Simulation summary

According to DFT-r2SCAN, a (100)-oriented surface of Nb5Ta3 [P4/mmm] (Ta2Nb2-terminated, with TaNb3 beneath) has a work function of 3.6 eV. At the DFT-r2SCAN level, a (11-21)-oriented surface of B2Ir3Lu [P6/mmm] (terminated by a half-occupied layer of Ir, with LuIr2B2 beneath) shows a work function of 4.8 eV. According to DFT-r2SCAN, a (001)-oriented surface of Hf3ScSi4 [Pm] (Sc-terminated, with Si beneath) has a work function of 2.4 eV. According to DFT-r2SCAN, a (001)-oriented surface of Ga6LaPd [P4/mmm] (La-terminated, with Ga beneath) has a work function of 2.5 eV.